Calculated properties

WSSe (space group R3m) | r2SCAN+rVV10 (remark: doubtful: it includes the strain energy of another functional's geometry) | ΔHf -0.77 eV per atom
antiperovskite Mn3GaC | LDA | ΔHf -0.14 eV per atom
RuNb2WC4 (space group Pmm2, orthorhombic) | revPBE (remark: doubtful: it includes the strain energy of another functional's geometry) | ΔHf -0.08 eV per atom
Li2TaNbO6 (space group R3, rhombohedral) | GGA-PBEsol | ΔHf -2.73 eV per atom
BaInBi (space group I41md, tetragonal) | GGA-PBEsol | ΔHf -0.56 eV per atom
Pb2CoZnS4 (space group P4/mmm, tetragonal) | PET-OMat-S (machine-learned potential) | ΔHf -0.24 eV per atom
CrVO4-type iron vanadate | GGA-PBE | ΔHf -1.85 eV per atom; vs experiment: FeVO4 (P-1): formation enthalpy -277.72 kcal/mol (298 K)
Hf2Br3Cl3 (space group Cm, monoclinic) | optB88-vdW (remark: doubtful: it includes the strain energy of another functional's geometry) | ΔHf -1.79 eV per atom
SnZnS2 (space group R3m) | rev-vdW-DF2 | ΔHf -0.56 eV per atom
WCo (space group P-6m2, hexagonal) | SCAN | ΔHf 0.36 eV per atom
Bi2Sb2Se3Te3 (space group Cm, monoclinic) | r2SCAN+D4 (remark: doubtful: it includes the strain energy of another functional's geometry) | ΔHf -0.24 eV per atom
Zn2NBr (space group P3m1, trigonal) | PET-OMAD-S+D3(BJ) (machine-learned potential) | ΔHf -0.27 eV per atom